Calculated properties

Within ωB97M-V//r2SCAN+rVV10, the ligand transfer F* + Zn(C2H5)2 → C2H5* + ZnF(C2H5), which hands C2H5 to a top Hf atom (originally bonded to 5 F and 1 O) on amorphous-phase HfO2, θ(F) = 6.7 nm⁻² (A = 1.19 nm² per surface cell) (remark: r2SCAN+rVV10 missed its lab check on barriers; a higher saddle may lie on the way; one patch of a glass that a learned potential made; the barrier may be largely the molecule's release from another site; the surface is metastable, as it has a lower form) is found to have an intrinsic barrier from the adsorbed state of 1.11 eV, an apparent activation barrier relative to the separated reactants of -0.04 eV, a reverse reaction barrier with the products still adsorbed of 0.20 eV and an Ea,overall (largest rise from any state to a later one, incl. desorption) of 2.18 eV.
The etch step (*O)2Si(OH)2 + H2O(g) → (*O)Si(OH)3 + *OH (H2O breaking the Si-O back bond; once the site has reacted with 1 H2O) on amorphous SiO2 surface with a coverage of 4.1 OH/nm² (reacting Si initially has O nearest neighbors at 1.61, 1.63, 1.63 and 1.63 Å and loses its bond to the one at 1.63 Å, 1.45 nm² cell) was studied in rev-vdW-DF2//r2SCAN+rVV10 (remark: r2SCAN+rVV10 missed its lab check on barriers; one patch of a glass that a learned potential made; one site of one small amorphous model; the surface is metastable, as it has a lower form), where its ΔE‡ relative to the adsorbed reactants equals 1.56 eV, its transition state energy ETS referenced to the free reactants equals 0.83 eV and its reverse barrier height equals 1.05 eV.